1. antipolar Pbca Hf0.5Zr0.5O2 co-doped with 3.12% Y and 3.12% Ga on the cation sublattice and charge-compensated by 1.56% vacancies on the O sublattice, stress-free, Hf15Zr15YGaO63 SQS supercell, one configuration: HSE06 on r²SCAN+rVV10 geometries (remark: not checked against measurements) energy relative to the polar Pca21 phase -8.3 meV per formula unit
2. Si-doped m-ZrO2 (space group P21/c), 3.12 cat.% Si, with uncompensated O vacancies at 3.12% of O sites, stress-free, Zr31SiO62 SQS supercell, one configuration: r²SCAN+rVV10 (remark: not checked against measurements) energy relative to the polar Pca21 phase -29.6 meV per formula unit
3. germanium-doped Hf0.25Zr0.75O2, antipolar orthorhombic phase (Pbca), dopant concentration 6.25% of cation sites, stress-free, Zr23Hf7Ge2O64 SQS supercell, one configuration: r²SCAN+rVV10 (remark: not checked against measurements) energy relative to the polar Pca21 phase 12.4 meV per formula unit
4. monoclinic (P21/c) HfO2 with N on 3.12% of the anion sites and compensating vacancies on 1.56% of the O sites, stress-free, Hf32O61N2 cell: DFT-LDA (remark: not checked against measurements) energy relative to the polar Pca21 phase -56.6 meV per formula unit